{"compound": "Pt3Zn", "space_group": "I4/mmm, No. 139", "system": "lattice parameters set to Ir3Zn values", "method": "DFT (r2SCAN)", "basal-plane ρ_e-ph at room temperature [μΩ·cm]": 27.96, "phonon-limited electrical resistivity ρ_c at room temperature [μΩ·cm]": 32.31, "EPC constant λ": 0.576, "electron mean free path λ (300 K) [nm]": 3.938}
{"compound": "Ba2CdZn", "space_group": "Fm-3m, No. 225", "method": "PBEsol+SOC", "atomic volume [Å³/atom]": 33.8}
{"compound": "W4Si3Ge5", "space_group": "Imm2", "system": "at 5 GPa", "method": "PET-OMAD-S (machine-learned potential)", "atomic volume [Å³/atom]": 14.0}
{"compound": "In3BN2P2", "space_group": "P-4m2", "method": "DFT (PBEsol)", "ΔH_f [eV/atom]": 0.05}
{"compound": "Ag2ZnGeS4", "space_group": "Pc", "system": "on the lattice of Ag2ZnSiS4", "method": "DFT (PBEsol)", "remark": "doubtful", "mean high-frequency relative permittivity": 7.701, "direction-averaged n(0)": 2.775}
{"compound": "Sr5MgS6", "space_group": "C2/m", "system": "+1.2% uniaxial strain along [010]", "method": "DFT (PBEsol)", "energy difference ΔE with respect to the unstrained lattice [meV atom⁻¹]": 0.857, "uniaxial stress (tension positive) [GPa]": 0.910}
{"compound": "Pt6Si4Zr", "space_group": "P-6m2, No. 187", "method": "PET-OMat-S (machine-learned potential)", "frequency of the lowest Γ-point optical mode (negative values denote imaginary frequencies) [cm^-1]": 25.57}
{"compound": "AuScSn", "space_group": "P63mc, No. 186", "method": "DFT (PBEsol)", "c-axis resistivity scaling figure of merit (ρ_0λ) [10⁻¹⁶ Ω m²]": 94.23}
{"compound": "CN2VZr2", "space_group": "Cm, No. 8", "method": "DFT (r2SCAN)", "ΔH_f [eV/atom]": -1.00}
{"compound": "Al3BaZn2", "space_group": "P6/mmm, No. 191", "method": "DFT (r2SCAN)", "resistivity ρ at 300 K [μΩ·cm]": 14.2}
{"compound": "Ba2PbF6", "space_group": "Immm", "system": "-0.8% biaxial strain in the (010) plane", "method": "r2SCAN+SOC", "energy difference ΔE with respect to the unstrained lattice [meV atom⁻¹]": 0.757, "mean in-plane stress σ_∥ (positive = tensile) [GPa]": -0.803}
{"compound": "V2Pt", "space_group": "Fmmm", "method": "DFT (PBEsol)", "remark": "without LO-TO splitting", "ω_max(Γ) [cm^-1]": 299}
{"compound": "Cd4LaY", "space_group": "F-43m, No. 216", "method": "HSE03", "remark": "without LO-TO splitting", "ω_max(Γ) [cm^-1]": 170}
{"compound": "LaPtSb", "space_group": "F-43m, No. 216", "method": "DFT-LDA", "frequency of the lowest Γ-point optical mode (negative values denote imaginary frequencies) [cm^-1]": 94.04}
{"compound": "Mg2SeTe", "space_group": "P3m1", "system": "-0.5% biaxial strain in the (0001) plane", "method": "CHGNet 0.3.0 (machine-learned potential)", "energy difference ΔE with respect to the unstrained lattice [meV atom⁻¹]": 0.149, "mean in-plane stress σ_∥ (positive = tensile) [GPa]": -0.161}
{"compound": "H2Sr2Te", "space_group": "I4/mmm, No. 139", "method": "DFT (r2SCAN)", "remark": "without LO-TO splitting", "ω_max(Γ) [cm^-1]": 908}